First-principles data

Calculations on Br3Cl3Hg4I2 (Fmm2, #42) with HLE17 yield a calculated bandgap energy of 1.58 eV.

With GGA-PBEsol, we obtain for BaCdCl2H2O2 (P3m1, #156) a calculated bandgap energy of 2.92 eV.

Calculations on Ag2CdSSnTe3 (Cm, #8) (-2% uniaxial strain along [010]) with HSE yield a calculated bandgap energy of 0.40 eV.

Calculations on Ag2CaSi2 (I4/mmm, #139) with PBEsol+SOC yield a calculated bandgap energy of 0.00 eV.

Calculations on MgSe2Te2Zn3 (P3m1, #156) (-3.6% biaxial strain in the (0001) plane, other dimensions held) with r2SCAN+D3(BJ) yield a calculated bandgap energy of 1.34 eV.

With GW (G0W0 from r2SCAN), we obtain for GaAl4N5 (I4/m) (+1% uniaxial strain along [001]) a calculated bandgap energy of 5.09 eV.

With RS-DDH, we obtain for AsNO (P32) a calculated bandgap energy of 4.55 eV.

With HSE, we obtain for CsRbLi2HfSe4 (P2) a calculated bandgap energy of 3.52 eV.

Calculations on Cd3PbSe4 (R3m) (on the lattice of Cd3HgSe4) with HSE yield a calculated bandgap energy of 1.55 eV.

With B3LYP, we obtain for NaLiTeO4 (I-4) (+2.4% uniaxial strain along [110], other dimensions held) a calculated bandgap energy of 4.85 eV.

Calculations on AgAuInMg (F-43m, #216) (on the lattice of MgIrAgIn) with DFT-LDA yield a calculated bandgap energy of 0.00 eV.

Calculations on BiLaO2S (P21/m, #11) with DD-r2SCANH+SOC yield a calculated bandgap energy of 3.57 eV.

With HSE, we obtain for Au8BaLa2Sr (Immm, #71) a calculated bandgap energy of 0.00 eV.

With MVS, we obtain for CdS (P42/mnm, #136) a calculated bandgap energy of 2.34 eV. In experiments on CdS (P63mc), the band gap is 2.5 eV (298 K).

Calculations on CF2Sc2 (R-3m, #166) (+2.25% biaxial strain in the (0001) plane, other dimensions held) with r2SCAN+D3(BJ) yield a calculated bandgap energy of 1.38 eV.

Calculations on SiTi3Zn2 (P4/mmm, #123) with vdW-DF3-opt2 yield a calculated bandgap energy of 0.00 eV.

Calculations on BaO3Si (P212121, #19) with DFT-LDA yield a calculated bandgap energy of 4.60 eV.

With HSE, we obtain for Cd4MgSe5TeZn (Cm, #8) (-3% biaxial strain in the (001) plane, other dimensions held) a calculated bandgap energy of 1.76 eV.

With HSE, we obtain for rhombohedral Bi (R-3m) (-0.8% biaxial strain in the (11-20) plane) a calculated bandgap energy of 0.00 eV. When unstrained Bi (R-3m) is measured, the smallest direct gap is 0.01 eV (0 K, L-point gap of a semimetal, indirect band overlap).

With r2SCAN+rVV10, we obtain for Ba2MgAgAu4Zn4 (C2/m) a calculated bandgap energy of 0.00 eV.

With SCAN0, we obtain for MgSe2TeZn2 (Imm2, #44) a calculated bandgap energy of 3.13 eV.

Calculations on Ba3SeTe2 (Immm, #71) with DD-PBE0 yield a calculated bandgap energy of 2.73 eV.

With r²SCAN, we obtain for rock-salt InN (Fm-3m) (+1% uniaxial strain along [111]) a calculated bandgap energy of 0.34 eV. Measurements on unstrained InN (P63mc) find a band gap of 0.69 eV.

With r2SCAN+SOC, we obtain for LaLi4Rh2 (I4/mmm, #139) a calculated bandgap energy of 0.00 eV.